Simulation summary

- Tl₂Te₅ in I4/m, No. 87: PBEsol (remark: doubtful) Hill-averaged Poisson ratio 0.271, vt (polycrystal) 1.173 km/s, ΘD (elastic) 120.5 K
- TiSiO₄ in F4̄3m, No. 216: PBEsol Hill-averaged Poisson ratio 0.398, polycrystalline longitudinal sound velocity 8.932 km/s, vt (polycrystal) 3.684 km/s, ΘD (elastic) 452.8 K
- rock-salt SrS in Fm-3m: PBEsol Hill-averaged Poisson ratio 0.233, polycrystalline longitudinal sound velocity 5.160 km/s, vt (polycrystal) 3.046 km/s, ΘD (elastic) 336.7 K
- BaCaTi2O6 in Fm-3m: r2SCAN Hill-averaged Poisson ratio 0.239, polycrystalline longitudinal sound velocity 8.268 km/s, vt (polycrystal) 4.844 km/s, ΘD (elastic) 696.1 K
- LaB6 in Pm-3m, on the lattice of YB6: PBE Hill-averaged Poisson ratio 0.217, polycrystalline longitudinal sound velocity 8.924 km/s, vt (polycrystal) 5.366 km/s, ΘD (elastic) 824.9 K; vs measured: unstrained LaB6 (Pm-3m): Poisson's ratio = 0.2, Debye temperature = 885 K
- CaIn in Pm-3m: r2SCAN Hill-averaged Poisson ratio 0.240, polycrystalline longitudinal sound velocity 3.949 km/s, vt (polycrystal) 2.311 km/s, ΘD (elastic) 250.0 K
- ordered In₀.₇₅Ga₀.₂₅P in P4̄3m, No. 215: AM05 Hill-averaged Poisson ratio 0.274, HV (empirical estimate) 5.429 GPa, polycrystalline longitudinal sound velocity 5.026 km/s, vt (polycrystal) 2.805 km/s, ΘD (elastic) 320.4 K
- rock-salt BaSe in Fm-3m: LDA Hill-averaged Poisson ratio 0.266, polycrystalline longitudinal sound velocity 3.882 km/s, vt (polycrystal) 2.192 km/s, ΘD (elastic) 223.3 K
- rock-salt YSb in Fm-3m: AM05 Hill-averaged Poisson ratio 0.260, polycrystalline longitudinal sound velocity 4.421 km/s, vt (polycrystal) 2.519 km/s, ΘD (elastic) 272.3 K
- cubic perovskite ScLaO3 in Pm-3m: r2SCAN Hill-averaged Poisson ratio 0.262, polycrystalline longitudinal sound velocity 7.221 km/s, vt (polycrystal) 4.100 km/s, ΘD (elastic) 572.3 K
- elpasolite Rb₂NaYF₆ in Fm3̄m, No. 225: vdW-DF-cx Hill-averaged Poisson ratio 0.245, polycrystalline longitudinal sound velocity 4.226 km/s, vt (polycrystal) 2.455 km/s, ΘD (elastic) 310.4 K
- cubic RbCdCl₃ in Pm3̄m, No. 221: r²SCAN+rVV10 Hill-averaged Poisson ratio 0.310, polycrystalline longitudinal sound velocity 4.095 km/s, vt (polycrystal) 2.150 km/s, ΘD (elastic) 236.2 K